DFT results

Compound  Symmetry  Case  Theory  Remark  Result
Mo2N  I41/amd  randomly placed O atoms on N sites, 6.2 per 100 lattice sites, or 19% of the N sites  GGA-PBEsol  the perfect host distorts too; even the perfect host changes shape in PBEsol, so it may not keep this structure  Fermi-level DOS per atom 0.68 states/(eV atom)
F/Ge(100), coverage 3.1 F nm⁻², adsorbed on the clean p(2×2) buckled-dimer reconstruction  -  1.28 nm^2 surface supercell  RPBE//r²SCAN+rVV10  r2SCAN+rVV10 missed its lab check on level shifts  vacuum-level shift ΔE_vac from the unmodified surface, with the slab-interior potential as reference 1.12 eV
pristine Ru(0001)  -  reaction Hf(NMe2)4 → Hf(NMe2)3* + NMe2* (Hf(NMe2)4 = tetrakis(dimethylamido)hafnium) at a full inhibitor layer of butanethiol (bound by BuSH → C4H9S* + ½ H2; 5.7 per nm²), less one molecule per cell,, simulation cell cross-section 1.57 nm²  rev-vdW-DF2//r²SCAN+rVV10  not checked against measurements; from a constrained structure, not a true saddle  saddle-point energy relative to the isolated reactants 4.87 eV; reaction barrier from the adsorbed state 5.48 eV; TS energy on the inhibited surface relative to that on the uninhibited surface, each at its best site 7.43 eV
2H-WS2 (P63/mmc) with a substitutional N_S density of 5.7×10²⁰ cm⁻³ (1.56% of the S sublattice)  -  bulk layered compound, periodic impurities in the neutral charge state, lattice vectors from r2SCAN+rVV10 before doping, SOC off  TASK on r²SCAN+rVV10 geometries  not checked against measurements  number of valence-band holes per acceptor 1